Simulation summary

Ru(0001), with a quarter layer of O in hcp hollows (2×2), reaction MoO2Cl2 → MoO2Cl* + Cl* at a full inhibitor layer of aniline (bound by aniline → C6H6N* + ½ H2; 4.0 per nm²), 1.76 nm² cell
functional: optB88-vdW//r2SCAN+rVV10
remark: not checked against measurements; the inhibitors move aside, over an unknown barrier
reaction energy (from the separated reactants to the adsorbed products): 0.24 eV

hydroxylated monoclinic HfO2(-111), with 2.3 terminal OH and 2.3 bridging OH per nm², reaction Ru(tmm)(CO)3 → RuC7H6O3* (in which the surface's O-H bond parts; Ru(tmm)(CO)3 = tricarbonyl(trimethylenemethane)ruthenium), 1.31 nm² cell
functional: optB88-vdW//r2SCAN+rVV10
remark: not checked against measurements
reaction energy (from the separated reactants to the adsorbed products): -0.81 eV

bare Cu(100), reaction Hf(NMe2)4 → Hf(NMe2)3* + NMe2* (Hf(NMe2)4 = tetrakis(dimethylamido)hafnium) at a full inhibitor layer of aniline (bound by aniline → C6H6N* + ½ H2; 3.9 per nm²), 1.01 nm² cell
functional: r2SCAN+rVV10
remark: not checked against measurements; the inhibitors move aside, over an unknown barrier
reaction energy (from the separated reactants to the adsorbed products): 0.98 eV

alpha-cristobalite SiO₂(101) with 4.9 surface NH₂ sites/nm², reaction N-H* + Hf(MeCp)2Me(OMe) → N-Hf(MeCp)2(OMe)* + CH4 (Hf(MeCp)2Me(OMe) = methoxo(methyl)bis(methylcyclopentadienyl)hafnium), 1.63 nm² cell
functional: HSE06-D3(BJ)//r2SCAN+rVV10
remark: not checked against measurements; the slab has a lower form; the surface is metastable, as it has a lower form
reaction energy (from the separated reactants to the adsorbed products): -1.90 eV
reaction energy (from the separated reactants to the separated products): -1.65 eV
desorption energy of the gaseous product: 0.25 eV

pristine TiN(100), reaction RuCpEt(CO)2 → C9H9O2Ru* + H* (by C-H scission, with the H going to the surface's N; RuCpEt(CO)2 = dicarbonyl(cyclopentadienyl)(ethyl)ruthenium), 1.16 nm² cell
functional: rev-vdW-DF2//r2SCAN+rVV10
remark: not checked against measurements
reaction energy (from the separated reactants to the adsorbed products): -0.16 eV

bare (110) face of tungsten, reaction [C4H9S]* + AlCl3 → Cl* + [C4H9S]AlCl2* at a full inhibitor layer of butanethiol (bound by BuSH → C4H9S* + ½ H2; 6.1 per nm²), 1.48 nm² cell
functional: rev-vdW-DF2//r2SCAN+rVV10
remark: not checked against measurements; other bonds change too
reaction energy (from the separated reactants to the adsorbed products): 0.25 eV
reaction energy (from the separated reactants to the separated products): 2.09 eV

NH₂- and H-passivated Si(100)-(2×1) with one of each on every dimer and the NH₂ groups lined up on a single side of the row, reaction [C4H9S]* + MoCl5 → Cl* + [C4H9S]MoCl4 at a full inhibitor layer of butanethiol (bound by BuSH + NH2* → C4H9S* + NH3; 3.4 per nm²), less one molecule per cell,, 1.18 nm² cell
functional: HSE06-D3(BJ)//r2SCAN+rVV10
remark: not checked against measurements; its electronic state is in doubt
reaction energy (from the separated reactants to the adsorbed products): -1.37 eV

β-Si3N4(0001) with 6.0 OH and 6.0 NH per nm², carrying the product of O-H* + RuCpEt(CO)2 → O-Ru(C5H5)(CO)2* + C2H6, reaction Ru(C5H5)(CO)2* + H2 → RuH(C5H5)(CO)2* + H* (with that H on an atom that held the fragment), 1.50 nm² cell
functional: rev-vdW-DF2//r2SCAN+rVV10
remark: not checked against measurements; a product has no bond to the surface, and might desorb; other bonds change too; the slab has a lower form
reaction energy (from the separated reactants to the adsorbed products, with the surface annealed): -0.59 eV